{"formula": "Y2CF2", "sg": "P-3m1", "xc": "DFT-PBEsol", "minimum optical phonon frequency ω_min at the Γ point (imaginary modes negative) [cm^-1]": 139.7, "lattice thermal conductivity (κxx + κyy + κzz)/3 at room temperature [W/(m·K)]": 7.548, "lattice contribution to the thermal conductivity normal to the c axis at room temperature [W/(m·K)]": 8.991, "c-axis κ_lat at room temperature [W/(m·K)]": 4.662, "κl,avg (300 K, no isotope scattering) [W/(m·K)]": 7.550}
{"formula": "tetragonal Ag₂CaMg₂", "sg": "I4/mmm", "case": "ε_biax = -1% in the (100) plane", "xc": "PET-OMat-S (machine-learned potential)", "minimum optical phonon frequency ω_min at the Γ point (imaginary modes negative) [cm^-1]": 74.30}
{"formula": "trigonal MoV₅", "sg": "P3̄m1", "case": "ε_biax = +2.4% in the (0001) plane", "xc": "PET-OMAD-S (machine-learned potential)", "minimum optical phonon frequency ω_min at the Γ point (imaginary modes negative) [cm^-1]": 149.5}
{"formula": "Ti2PtPdGa2", "sg": "P-6m2", "case": "at 4 GPa", "xc": "DFT-HSE06", "minimum optical phonon frequency ω_min at the Γ point (imaginary modes negative) [cm^-1]": 75.75}
{"formula": "cubic AlCrNiTi", "sg": "F4̄3m", "case": "uniaxial strain ∥ [001]: -1.2%", "xc": "DFT-PBEsol", "minimum optical phonon frequency ω_min at the Γ point (imaginary modes negative) [cm^-1]": 216.4}
{"formula": "rhombohedral AlGaSb₂", "sg": "R3m", "xc": "DFT-PBEsol", "minimum optical phonon frequency ω_min at the Γ point (imaginary modes negative) [cm^-1]": 37.85}
{"formula": "tetragonal CuPd", "sg": "P4/mmm", "case": "same cell size and shape as AuCu", "xc": "PET-OMAD-S (machine-learned potential)", "minimum optical phonon frequency ω_min at the Γ point (imaginary modes negative) [cm^-1]": 148.1}
{"formula": "trigonal BaIrO₆Si", "sg": "P312", "xc": "DFT-HSE06", "minimum optical phonon frequency ω_min at the Γ point (imaginary modes negative) [cm^-1]": 87.72}